DFT results

orthorhombic K$_2$TlVO$_4$ (Pmmn) was studied in DFT-r2SCAN, where its ⟨q$_{Bader}$⟩(K) equals 0.85 e, its ⟨q$_{Bader}$⟩(Tl) equals 0.73 e, its ⟨q$_{Bader}$⟩(V) equals 2.21 e and its ⟨q$_{Bader}$⟩(O) equals -1.16 e.